With HSE06 hybrid DFT, we obtain for a chromium-for-molybdenum substitution (CrMo) in rhombohedral MoS2 a shortest Cr–S bond length, q = 0 of 2.32 angstrom, an off-centre displacement of the Cr atom at charge 0 of 0.00 angstrom, a shortest Cr–S bond length, q = -1 of 2.31 angstrom, an off-centre displacement of the Cr atom at charge -1 of 0.12 angstrom, a shortest Cr–S bond length, q = -2 of 2.32 angstrom and an off-centre displacement of the Cr atom at charge -2 of 0.13 angstrom.